crystal & symmetry & case & theory & result & observed \\
\hline
InK3Br4 & I4/mmm & (100) facet, 16.3 Å thick film & r2SCAN+D3(BJ)-ATM & electron affinity 1.82 eV & - \\
cubic perovskite SrSiO3 & - & Au_Si, 1 out of 8 & r2SCAN meta-GGA & lattice constant a 3.717 Å; mean distance from the doped site to its 6 nearest neighbours 2.023 Å; change in volume per atom 4.971 % & - \\
Pt3SnS4Se4 & P-3m1 & Cl_Se (next to 3 Pt), Cl doping level: 6.25% & r2SCAN+D3(BJ) & theoretical widest gap near the Fermi level 0.521 eV; theoretical gap between filled and empty levels 0.000 eV & - \\
stannite-type HgCu2GeS4 & - & - & HISS & theoretical widest gap near the Fermi level 1.783 eV; theoretical gap between filled and empty levels 1.783 eV & HgCu2GeS4 (high-temperature orthorhombic, Pmn21): band gap 1.6 eV \\